Simulation summary

compound  case  theory  remark  result
α-cristobalite SiO2 cut along the (101) plane and hydroxylated to 4.9 Q³ Si–OH groups per nm²  etch step (*CH2)SiF2(CH3) + HF(g) → *CH3 + SiF3(CH3)(g) (HF breaking the last Si-C back bond), periodic slab with a lateral area of 1.63 nm²  r²SCAN+rVV10  -  Hirshfeld charge of the reacting Si in the TS 0.52 e; Hirshfeld charge of the reacting F in the TS -0.16 e; Hirshfeld charge of the reacting H in the TS 0.10 e; position of the slab's highest occupied electronic level after the step and loss of any gaseous product (vacuum level set to zero) -7.99 eV; lowest unoccupied energy level of the slab relative to vacuum after the reaction step and removal of any gaseous product -1.36 eV
F/NH-terminated a-Si3N4 (4.3 F/nm², 4.3 NH/nm²)  etch step (*N)2SiF2 + CF4(g) → (*N)SiF3 + *N(CF3) (CF4 breaking the Si-N back bond; once the site has reacted with 1 HF), attack on the 1.72 Å bond of the Si with pre-reaction bonds to F (1.58, 1.58 Å) and N (1.72, 1.74 Å), in a cell of 1.16 nm²  r²SCAN+rVV10  one patch of a glass that a learned potential made; one site of one small amorphous model; the surface is metastable, as it has a lower form  Hirshfeld charge of the reacting Si in the TS 0.51 e; Hirshfeld charge of the reacting C in the TS 0.39 e; Hirshfeld charge of the reacting F in the TS -0.19 e